[r2SCAN] polar orthorhombic (Pca21) HfO2 with Zr on 25% of the cation sites, with the dopants filling adjacent cation planes in turn, normal to the polar phase's a axis, stress-free, Hf24Zr8O64 cell, uniform polarization reversal through the tetragonal structure (remark: not checked against measurements): polarisation switching barrier = 72.5 meV per formula unit, energy difference between the reversed and initial states at fixed dopant positions = 0.0 meV per formula unit, c-axis spontaneous polarization, half the polarization change on switching = 52.2 μC/cm2
[PBEsol ΔSCF on r2SCAN geometries] low quartz (silica), C_Si–Mg_Si pair, charge -2, atom: Mg with 4 O at 1.89 to 1.93 Å, part of the defect (remark: such values missed their lab check, which had only other elements; the frozen core may make Mg's shifts 10 to 20% too large): Mg 2p XPS chemical shift vs. Mg on the Si site (q = -2) = 0.50 eV
[HSE06 on r2SCAN geometries] low-density amorphous InGaZnO₄ (5.24 g/cm³), O atom (bonded to 2 Ga and 1 Zn at 1.83 to 1.97 Å), no defects, quench #2 (remark: such values missed their lab check; a learned potential made the glass): ¹⁷O quadrupole coupling constant (C_Q) = 5.81 MHz
[rev-vdW-DF2] HNMe2 adsorbed on bare TiN(111), ending in Ti, associative (non-dissociative) adsorption at 1.08 nm⁻² (remark: the same calculation in r2SCAN+rVV10 missed its lab check; at best metastable, as a reacted form is lower in r2SCAN+rVV10): adsorption energy (negative if bound) = -1.20 eV
[HSE06-D3(BJ)//r2SCAN+rVV10] a-Al₂O₃ surface (7.2 OH·nm⁻²) after conversion of Mo(C₆H₆)₂ to Mo(C₆H₆)* with C₆H₆ evolution, reaction Mo(C6H6)* + H2 → MoH(C6H6)* + H* (with that H on an atom that held the fragment), 1.11 nm² supercell (remark: not checked against measurements; one patch of a glass that a learned potential made; the precursor's own reaction is doubtful; the slab has a lower form): ΔE_rxn (separated reactants → adsorbed products, surface annealed) = 0.65 eV
[transition-state theory on optB88-vdW//r2SCAN+rVV10] Si(100)-(2×1), with one H on each dimer atom, tricarbonyl(trimethylenemethane)ruthenium adsorbed on a full inhibitor layer of butylphosphonic acid (bound by BuPO3H2 + H* → PC4H10O3* + H2; 5.1 per nm²), 1.18 nm² cell, gas at 10 Pa (remark: not checked against measurements; with estimated vibrations): log₁₀ of the equilibrium fractional surface coverage of the undissociated molecule at 250 °C, reactions excluded = -7.5
[PBEsol] tetragonal Hf₀.₅Zr₀.₅O₂ (P42/nmc), cell and ions relaxed to zero stress, single Hf₁₆Zr₁₆O₆₄ SQS cell (remark: the same calculation in r2SCAN+rVV10 missed its lab check): energy relative to the polar orthorhombic Pca2_1 phase = 50.5 meV per formula unit
[B2GP-PLYP-D3(BJ)//ωB97X-D3(BJ)] gas-phase dissociative electron attachment e⁻ + GaMe2F → GaMeF + CH3⁻ (remark: not checked against measurements): thermochemical reaction threshold ΔE(0 K) = 3.21 eV